Calculated properties

interstitial vanadium inside the layer in free-standing monolayer 2H-MoSe2
functional: rev-vdW-DF2
remark: not checked against measurements
defect formation energy in the neutral charge state, with the V chemical potential set by bcc V: 2.77 eV

V_O near the interface of HfO$_2$/SiO$_2$ on Si$_{0.75}$Ge$_{0.25}$(001) pseudomorphically strained to Si, 0.3 Å into the Si0.75Ge0.25 from interface 1, the upper (001) face of Si0.75Ge0.25 against SiO2, total charge 0, reaction: Si-Si + HF → Si-F + H-Si
functional: RPBE + transition-state theory with a kT/h prefactor
remark: one path at one site in one model; not checked against measurements
log10(k$_{forward}$ [s⁻¹]), ZPE included, at 125 °C: 1.5
log10(k$_{forward}$ [s⁻¹]), ZPE included, at 400 °C: 6.4
log10 of the backward rate constant in s⁻¹, including ZPE correction, at 125 °C: -6.2
log10 of the backward rate constant in s⁻¹, including ZPE correction, at 400 °C: 1.9

H-covered Ge(001)-2×1, with its top layer of Si, band of the bend of SiH bonded to two Ge (the higher in wavenumber of 2 such; one mode per cell) at the reacting site after the step H* + H* → H2(g) (with both atoms from the first of two neighbouring top atoms that aren't dimerised (SiH-H and SiH-H); each site atom also has an outer H), 2.6 nm² cell
functional: r²SCAN+rVV10
remark: not checked against measurements; this method's intensities are noisy on Si and Ge, and weak ones by twofold or more; the product may have lower forms
surface-normal component of the infrared intensity per cell: 0.3 km/mol

clean ruthenium (0001) surface, reaction MoCl5 → MoCl4* + Cl* at a full inhibitor layer of trimethoxy(propyl)silane (bound by Si(nPr)(OMe)3 → SiC6H15O3* + ½ H2; 1.9 per nm²), less one molecule per cell,, 1.57 nm² cell, gas at 10 Pa
functional: transition-state theory on rev-vdW-DF2//r²SCAN+rVV10
remark: not checked against measurements; with estimated vibrations
Arrhenius E$_a$ of the reaction from the adsorbed state at 400 °C: 0.22 eV
decadic logarithm of the rate coefficient in s⁻¹ for reaction out of the adsorbed state at 400 °C: 11.5
base-10 logarithm of the per-site forward rate in s⁻¹ at 400 °C, assuming no reverse reaction: 4.1

a free-standing (101) film of 6 cation layers cut from polar orthorhombic (Pca21) HfO2, polar axis c, bare
functional: LDA on r²SCAN+rVV10 geometries
remark: not checked against measurements
bulk energy of the parent phase with respect to monoclinic P21/c bulk: 48.6 meV per cation

the reaction SiBrCl3* → SiCl3* + Br* on Si-terminated TaSi2(10-12)
functional: RPBE//rev-vdW-DF2
remark: the reactant is unbound in this method, so this means little
activation barrier relative to the adsorbed reactant: 0.65 eV

bare NiSi(010), in the setting Pnma, whose b is the shortest axis, Cl atom (bonded to Al, and to Si of the surface) of intact adsorbed AlMe2Cl, coverage 0.89 per nm²
functional: r²SCAN+rVV10
remark: the thin slab distorts; the surface is metastable, as it has a lower form; at best metastable, as a reacted form is lower
Cl-Al bond distance: 2.46 angstrom
Cl–Si bond length to the surface: 2.23 angstrom
z coordinate relative to the highest non-hydrogen atom of the slab without adsorbate: 2.1 angstrom

columbium (#229), He interstitial at the (112) CTB, after sliding sideways from the ideal structure
functional: DFT-r2SCAN
remark: not checked against measurements; may not be converged with the cell's size
E$_{seg}$ at the most favorable fault site, negative for attraction to the fault: 0.092 eV
minimum segregation energy among sites near the fault, negative if attractive: 0.067 eV